Calculated properties

Q: What does r²SCAN + spin-orbit coupling give for GaSe2 (space group P-1) (remark: The undoped crystal's own electrons and holes change the coefficient by 10 μV/K or more up to 10¹⁸ per cm³ at 600 K and up to 10¹⁹ at 900 K, and the second set's often at heavier doping and lower temperature too. Those values, of which some even have their sign reversed, hang on the gap, and on giving electrons and holes the same relaxation time. r2SCAN usually makes a gap too narrow. HSE06 gives these bands a gap of 1.34 eV)?
A: The intrinsic carrier concentration at 600 K is 8.4e+16 cm⁻³ and the intrinsic carrier concentration at 900 K is 1.8e+18 cm⁻³.

Q: What does DFT-r2SCAN give for B1 Cu1 S1 Se1 (space group I212121) (remark: signs depend on the cell's orientation)?
A: The electronic part of the linear electro-optic coefficient r41 is 0.71 pm/V, the electronic part of the linear electro-optic coefficient r52 is 0.74 pm/V and the electronic part of the linear electro-optic coefficient r63 is 0.72 pm/V.